First-principles data

formula & symmetry & system & functional & remark & result \\
\hline
Hf(OMe)4 adsorbed on bare β-Mo2N(001) & - & associative (non-dissociative) adsorption at 0.69 nm⁻² & r2SCAN+rVV10 & the surface is metastable, as it has a lower form & shortest bond from adsorbate O to surface Mo 2.17 Å; maximum adsorption-induced Hf–O bond length change 0.160 Å; maximum adsorption-induced C–O bond length change 0.024 Å \\
(101)-oriented α-cristobalite SiO₂ with a single-silanol surface concentration of 4.9 × 10¹⁴ cm⁻² & - & Cl atom (in BClHO; bonded to B) of the adsorbed product of the step O-BCl2* + H2O → O-BCl(OH)* + HCl (earlier: BCl3 binds at O-H and loses Cl as HCl), adsorbed at a surface density of 0.61 × 10¹⁴ per cm² & HSE06 ΔSCF on r2SCAN+rVV10 geometries & its lab check passed, but had no case like this; the product may have lower forms & binding energy Eb of the chlorine 2p3/2 level with respect to the vacuum level of the surface without adsorbates (calibrated to one measured line) 205.79 eV \\
pristine Si–Co–Si trilayer-terminated CoSi₂(111) & - & butanethiol adsorbed, 1.10 nm² surface unit cell & optB88-vdW//r2SCAN+rVV10 & not checked against measurements & molecular adsorption energy (negative if bound) -1.11 eV \\
gaseous Ta(SiMe3)Cl4⁻ & - & doublet, anion of: tetrachloro(trimethylsilyl)tantalum & ωB97X-D3(BJ) & - & net atomic charge of tantalum in the Hirshfeld scheme 0.34 e; Hirshfeld charge on the trimethylsilyl ligand -0.25 e; minimum Hirshfeld charge on a single Cl atom -0.31 e; highest Hirshfeld charge on any Cl atom -0.23 e; Hirshfeld spin on Ta 0.78; Hirshfeld spin population on the trimethylsilyl ligand 0.05 \\
polar orthorhombic (Pca21) ZrO2 with Ti on 12.5% of the cation sites & - & stress-free, one quasi-random Zr28Ti4O64 cell & r2SCAN+rVV10 & - & mass density 5.865 g/cm^3; effective infrared-active mode frequency 279 cm-1 \\
vacancy-compensated Ni-doped HfO₂ (monoclinic, P21/c) with 9.38% Ni on cation sites and 4.69% vacancies on O sites & - & fully relaxed Hf₂₉Ni₃O₆₁ supercell, one special quasi-random structure & DFT (PBEsol) & not checked against measurements & energy relative to the polar orthorhombic Pca2_1 phase -43.7 meV per formula unit \\
SrPd₂As₂ & I4/mmm, no. 139 & at the r2SCAN equilibrium geometry & LAK & - & ρλ along the a axis at constant λ 17.4 ×10⁻¹⁶ Ω m²; ρ₀λ product along c (constant mean free path approximation) 11.5 ×10⁻¹⁶ Ω m²; ρ0λ from the directionally averaged conductivity in the constant-mean-free-path approximation 14.9 ×10⁻¹⁶ Ω m² \\
layer-ordered wurtzite AlN with In on 25% of cation sites, filling one basal plane after the next adjacent one & - & no applied stress, Al₃₆In₁₂N₄₈ supercell, polarization reversed uniformly by way of the layered hexagonal phase & DFT (r2SCAN) & not checked against measurements & activation barrier for ferroelectric switching 393.2 meV per formula unit; energy of the switched state relative to the initial state, with the dopant sites unchanged 0.3 meV per formula unit; spontaneous polarisation along c, taken as half the switched charge 132.5 μC/cm2 \\
clean Mo(110) surface & - & MoO2Cl2 adsorbed on a full inhibitor layer of hexanethiol (bound by HexSH → C6H13* + S* + ½ H2; 2.6 per nm²), 1.54 nm² supercell, gas pressure 10 Pa & transition-state theory on rev-vdW-DF2//r2SCAN+rVV10 & not checked against measurements; the inhibitors move aside, over an unknown barrier; with estimated vibrations & log10 of the equilibrium fractional coverage of the molecular (non-dissociated) precursor state at 400 °C, ignoring its reactions 0.0 \\
beta-Si3N4 & P63/m & P on Si's site next to interstitial H, net spin 1 μB at charge +1 and 0 μB at charge 0 & DD-r2SCAN & it has rearranged away from the named sites; one charge is never the lowest (negative U); such values missed their lab check & vertical photoluminescence energy for electron capture at charge +1 3.57 eV; vertical optical ionization energy, electron to the conduction band, initial charge state 0 6.26 eV; vertical emission energy for radiative hole capture at charge state 0 0.69 eV; E_opt (vertical), hole photoionization to the valence band from charge +1 3.38 eV \\
Pd2Si & P-62m & free-standing 0.56 nm diameter [0001] nanowire, 6 atoms per repeat, as Pd4Si2 & RPBE on rescaled r2SCAN geometries & partly reconstructed from the ideal cut & DOS at EF 0.629 states/(eV atom) \\
W₂C & P3̄1m, no. 162 & Si diffusing by the vacancy mechanism, occupying the W lattice site, associated with a missing W atom & RPBE on r2SCAN geometries & the same calculation in r2SCAN missed its lab check & activation energy of diffusion at a fixed vacancy concentration 1.72 eV \\
amorphous Ga-Zn oxide (Ga:Zn = 1:2) & - & O atom (bonded to 1 Ga and 3 Zn; 3.47 Å from the defect) at interstitial H (charge -1; as a hydroxyl; nearest metals Ga at 2.4 Å, Zn at 2.5 Å, Zn at 2.5 Å, Zn at 2.6 Å and Zn at 3.0 Å) & DFT (r2SCAN) & such values missed their lab check; a learned potential made the glass; it may ionize in a larger cell; metals trap two of the electrons, and in HSE06 such forms are almost never as stable as charge +1 & NQCC C_Q for ¹⁷O -2.59 MHz; asymmetry ηQ of the quadrupole coupling tensor 0.80 \\
a-InGaZnO₄ (cooling rate 270 K/ps) & - & O atom (bonded to 1 In, 1 Ga and 1 Zn; 3.10 Å from the defect) at an O vacancy (charge 0; the missing O was bonded to 1 In, 1 Ga and 2 Zn; nearest metals Zn at 1.8 Å, Ga at 1.9 Å, In at 2.0 Å, Zn at 2.5 Å and Zn at 3.7 Å) & HSE06 on r2SCAN geometries & such values missed their lab check; a learned potential made the glass; the sign means little, as η is near 1 & NQCC C_Q for ¹⁷O -4.24 MHz \\
SiO2 on the polar faces of 4H-SiC (model 3) & - & C dangling bond (backed by three Si) with added F (charge 0; at the interface at the C face (000-1) of 4H-SiC; nearest its centre are C at 0.7 Å, F at 0.7 Å and Si at 2.2 Å) in a stack & PBEsol on HSE06 geometries & atoms' shifts narrowly missed their lab check; one small model of the interface & defect-induced initial-state C 1s CLS of a single atom at 0.7 Å from the centre of the defect 1.78 eV; defect-induced Si 2p core-level binding energy shift (initial-state approximation, mean of 3 atoms at 2.2 Å from the defect centre) 0.01 eV; defect-induced initial-state O 1s CLS of a single atom at 3.0 Å from the centre of the defect -0.06 eV; defect-induced C 1s core-level binding energy shift (initial-state approximation, mean of 3 atoms at 3.1 Å from the defect centre) 0.03 eV; defect-induced C 1s core-level binding energy shift (initial-state approximation, mean of 2 atoms at 3.2 Å from the defect centre) 0.03 eV; defect-induced initial-state O 1s CLS of a single atom at 3.2 Å from the centre of the defect -0.13 eV \\
substitutionally doped 2H-MoS₂ (P63/mmc, Ta on Mo, site fraction 12.5%, N_Ta = 2.3×10²¹ cm⁻³) & - & bulk layered material, ordered neutral dopants, lattice constants fixed at pristine r2SCAN+rVV10 values, SOC neglected & HSE06 on r2SCAN+rVV10 geometries & not checked against measurements & VBM shift upon doping, with host-core alignment 0.319 eV; spectral weight retained by the valence band edge 90 %; fraction of the valence band edge state on tantalum 8.4 %; change in CBM energy due to doping, with the host atom cores as reference 0.108 eV; spectral weight PKm(k) of the conduction band edge state 92 %; proportion of the CBM wavefunction residing on Ta 1.5 % \\
amorphous WO3 with 4.1 OH per nm² (a model of tungsten's native oxide), carrying the product of O-H* + MoO2Cl2 → O-MoO2Cl* + HCl & - & reaction MoO2Cl* + H2 → MoHO2* + HCl, 1.46 nm² supercell, gas pressure 10 Pa & transition-state theory on optB88-vdW//r2SCAN+rVV10 & not checked against measurements; a lower path may exist; one patch of a glass that a learned potential made; the precursor's own reaction is doubtful & Arrhenius Ea of the reaction from the adsorbed state at 250 °C 1.32 eV; log10(k/s⁻¹) from the adsorbed state at 250 °C -3.4; log10(k_rev/s⁻¹) at 250 °C 9.1; log10 of the reactive sticking probability at 250 °C -15.6 \\
second intermediate in the aqueous cleavage of the Si-Si bond of Si(OH)-Si across the dimer of a nine-atom cage cut from Si(100) and capped with H (a cluster model of silicon) by F⁻ & - & 3 further explicit waters, etchant at 1 mol/L, associative path; at this point: with the bond broken and a new group on the center & B3LYP-D4/C-PCM & - & Si–Si(leaving group) distance 4.469 Å; internuclear separation R(Si–F) of the new bond 1.651 Å; angle subtended at the central atom by the added group and the leaving group 158 deg \\
isolated Ga⁰–Pd⁰ atom pair & - & lowest-lying state found, measured from the free-atom dissociation limit & scalar-relativistic LDA & not checked against measurements & two-body interaction energy at 0.3 Å separation 8889.5 eV; two-body interaction energy at 0.35 Å separation 5944.2 eV; two-body interaction energy at 0.4 Å separation 4133.4 eV; two-body interaction energy at 0.45 Å separation 2984.0 eV; two-body interaction energy at 0.5 Å separation 2142.0 eV; two-body interaction energy at 0.6 Å separation 1123.6 eV \\
the Σ29 (730)[001] symmetric tilt grain boundary in diamond-cubic Si & - & - & DFT (r2SCAN) & - & r_void,max (void center to nearest nucleus) 2.58 Å \\
Ir & Fm-3m & Ag on Ir's site & optB86b-vdW on r2SCAN geometries & not checked against measurements & dissolution energy of Ag, referenced to bulk Ag 1.44 eV \\
gas-phase ion-pair formation e⁻ + Hnacnac → CH3NHCCHC(CH3)NCH3⁺ + CH3⁻ + e⁻ & - & parent molecule: N,N'-dimethyl-2,4-pentanediimine (enamine) & ωB97M-V//ωB97X-D3(BJ) & not checked against measurements & thermochemical threshold Eth(0 K) 10.02 eV \\
the reaction Ru(acac)* → Ru(CH3C(O)CC(CH3)O)* + H* on Al-terminated RuAl(100) & - & acac: acetylacetonate & RPBE//rev-vdW-DF2 & this method puts whole depositions too far uphill & reaction energy E_rxn, non-interacting separate adsorbates 0.67 eV \\
amorphous In-Ga-Zn-O (In:Ga:Zn = 5:1:3) & - & O atom (neighbours Zn at 2.05 Å (which has 4 O), In at 2.15 Å (6 O), In at 2.21 Å (5 O), In at 2.27 Å (6 O); 2.4 Å from the defect) at an O vacancy (charge +2; the missing O was bonded to 4 In; nearest metals In at 2.2 Å, In at 2.4 Å, In at 2.4 Å, In at 2.4 Å and Zn at 3.6 Å) & r2SCAN with a full core hole & such values missed their lab check; a learned potential made the glass & shift in the O K-edge absorption threshold with respect to the same atom without the defect 0.13 eV; shift in the center of gravity of the O K-edge absorption relative to the same atom without the defect -0.35 eV \\